First-principles data

formula, system, functional, remark, ionization energy [eV], observed
hexagonal GaN, "(101̄0)-oriented surface, 11.2 Å thin film", PBE+D4, -, 5.64, GaN (P63mc): ionisation energy 7.5 eV (p-type; sum of electron affinity and band gap)
HfZr₂S₆, "neutral vacancy on the Zr sublattice in a sheet, 27 atoms/cell", r2SCAN, doubtful, 6.73, -